{"formula": "ScFeC2", "sg": "P4/nmm", "case": "(100) surface, 6.6 Å film", "xc": "DFT-PBEsol", "magnetic moment per atom [μ_B/atom]": 0.26}
{"formula": "BaSrCrO₄", "sg": "P2₁/m", "xc": "HISS", "magnetic moment per atom [μ_B/atom]": 0.29}
{"formula": "TiV2Mn", "sg": "Immm", "case": "(100) surface, 5.8 Å film", "xc": "DFT-r2SCAN", "remark": "doubtful", "magnetic moment per atom [μ_B/atom]": 0.84}
{"formula": "Gd₂AgZn(110)", "sg": "P4/mmm", "case": "7.6 Å thick film", "xc": "HISS", "magnetic moment per atom [μ_B/atom]": 3.97}
{"formula": "Cs₂KMoBrCl₅", "sg": "I4mm", "xc": "revTPSS", "magnetic moment per atom [μ_B/atom]": 0.10}
{"formula": "Al", "case": "slab model of the (0001) surface, about 14 Å thick, with titanium in place of the outermost aluminum", "xc": "DFT-HSE06", "magnetic moment per atom [μ_B/atom]": 0.59}
{"formula": "CrGe₂(001)", "sg": "Pnma", "case": "16.3 Å thick film", "xc": "DFT-PBEsol", "magnetic moment per atom [μ_B/atom]": 0.22}
{"formula": "TiVO₄", "case": "slab model of the (110) surface, ~14 Å thick ({112} of the parent tetragonal lattice)", "xc": "DFT-PBEsol", "magnetic moment per atom [μ_B/atom]": 0.16}
{"formula": "CrIr₅(110)", "sg": "P4/mmm", "case": "7.6 Å thick film", "xc": "DFT-r2SCAN", "magnetic moment per atom [μ_B/atom]": 0.33}
{"formula": "PtFeO₂", "case": "slab model of the (11-20) surface, around 8 Å in thickness, indices relative to the ordered structure's axes", "xc": "DFT-r2SCAN", "magnetic moment per atom [μ_B/atom]": 0.80}
{"formula": "ZrFe₆Ge₆", "sg": "P6/mmm", "xc": "DFT-r2SCAN", "remark": "not the ground state", "magnetic moment per atom [μ_B/atom]": 1.12}
{"formula": "VNbO₄", "sg": "P2/c", "xc": "DFT-r2SCAN", "magnetic moment per atom [μ_B/atom]": 0.33}
{"formula": "Fe₂CoNi₄(11-20)", "sg": "R3m", "case": "3.7 Å thick film", "xc": "DFT-PBEsol", "magnetic moment per atom [μ_B/atom]": 1.47}
{"formula": "Cs2IrClBr5", "sg": "I4mm", "xc": "DFT (LDA)", "remark": "doubtful: the smearing may have much effect on the result", "magnetic moment per atom [μ_B/atom]": 0.04}
{"formula": "FeBi2", "sg": "I4/mcm", "case": "(101) surface, 10.9 Å film", "xc": "DFT-PBEsol", "magnetic moment per atom [μ_B/atom]": 0.77}
{"formula": "PbMn2Br6", "sg": "C2/m", "case": "sheet, 2 layers", "xc": "DFT (LDA)", "magnetic moment per atom [μ_B/atom]": 1.11}
{"formula": "Cu₂NiO₃(010)", "sg": "Pmmn", "case": "18.7 Å thick film", "xc": "DFT-PBEsol", "remark": "not the ground state", "magnetic moment per atom [μ_B/atom]": 0.27}
{"formula": "CoNi₂", "case": "slab model of the (001) surface, about 10 Å thick, with ruthenium in place of the outermost nickel", "xc": "HSE03", "magnetic moment per atom [μ_B/atom]": 1.38}
{"formula": "TaMn₂Si(110)", "sg": "Fm-3m", "case": "6.2 Å thick film", "xc": "DFT-PBEsol", "magnetic moment per atom [μ_B/atom]": 0.59}
{"formula": "RuCo2Ni3Al6", "sg": "P2/m", "case": "(100) surface, 12.1 Å film", "xc": "BLYP", "magnetic moment per atom [μ_B/atom]": 0.01}
{"formula": "Fe₂Ni(001)", "sg": "Pnma", "case": "11.3 Å thick film", "xc": "BEEF-vdW", "magnetic moment per atom [μ_B/atom]": 2.02}
{"formula": "Ho₂PdZn(110)", "sg": "P4/mmm", "case": "5.0 Å thick film", "xc": "DFT-PBEsol", "magnetic moment per atom [μ_B/atom]": 1.77}
{"formula": "FeCo₆Pd₂", "sg": "C2/m", "xc": "SCAN+rVV10", "magnetic moment per atom [μ_B/atom]": 1.65}
{"formula": "Fe₅Co₃Pt₂(101)", "sg": "P4/mmm", "case": "10.8 Å thick film", "xc": "HISS", "magnetic moment per atom [μ_B/atom]": 2.25}